| Crystal | Symmetry | Case | Method | Calculated bandgap energy [eV] |
|---|---|---|---|---|
| CsAlHf2S5O | Amm2 | - | PBE | 1.07 |
| WMoTe4 | P-3m1 | -0.75% biaxial strain in the (0001) plane | LDA | 0.81 |
| Mg3CdHg4O8 | #6 | - | HSE06@PBE | 0.66 |
| Sc2LaAlO6 | #146 | - | RPBE | 4.16 |